DFT results

[LDA] α′-CoFe, 6 GPa (remark: without LO-TO splitting): highest zone-center phonon frequency = 249 cm-1
[PET-OMat-S (machine-learned potential)] Hg4Zn4S7Se (P3m1), -1.5% uniaxial strain along [0001] (remark: without LO-TO splitting): highest zone-center phonon frequency = 319 cm-1
[r²SCAN] Pb2ZrHfO6 (P4/mmm) (remark: doubtful): mean electron effective mass = 0.29 m_e
[PBE+D3(BJ)] WMoS4 (R3m), +2% uniaxial strain along [11-20]: mean transverse strain = -0.430 %
[CHGNet 0.3.0 (machine-learned potential)] LaFeNi4 (P-6m2): volume = 15 Å³/atom
[vdW-DF-C09] Hf2ZrSSe5 (P3m1), (0001) in-plane biaxial strain of -1.6%: energy relative to the unstrained cell = 5.820 meV/atom, mean in-plane stress, positive in tension = -2.509 GPa
[PET-OMat-S (machine-learned potential)] SnSi5Ge6 (Pmm2): bulk modulus = 66 GPa
[LDA] Ru4Cu3Al3 (C2/m), +3% biaxial (001) strain at constant perpendicular cell length: density of states within about 0.2 eV of the Fermi level = 0.885 states/eV per atom
[r²SCAN] MgZn2Te3 (P3m1): bulk modulus = 45 GPa
[vdW-DF2] rock-salt technetium mononitride: volume = 11 Å³/atom
[PBE] Cs2ZrF4Cl2 (P4/mmm): density of states at the Fermi level = 0.414 states/eV per atom
[PBE0@PBE] CsPbSnI5 (Fmmm), +0.5% uniaxial strain along [010]: calculated smallest direct gap = 3.332 eV
[optB88-vdW] Ga2AlN2P (P3m1), (0001) in-plane biaxial strain of +1.5%: density of states within about 0.4 eV of the Fermi level = 0.061 states/eV per atom
[GW (G₀W₀@LDA)] titanium orthosilicate (Cmmm), (001) in-plane biaxial strain of -0.8%: calculated smallest direct gap = 2.799 eV
[PBE] BiSbSeTe2, freestanding sheet: mean electron effective mass = 0.10 m_e
[PBEsol] indium gallium zinc oxide (R3m), +2% [11-20] uniaxial strain: lattice constant a = 3.314 Å, lattice constant c = 25.65 Å, density = 6.324 g/cm³, mean distance to the nearest neighbour = 1.983 Å, shortest distance from Ga to its first shell of neighbours = 1.920 Å, longest distance from Ga to its first shell of neighbours = 1.969 Å; vs measured: InGaZnO4 (amorphous): density 5.9 g/cm³ (film, X-ray reflectivity)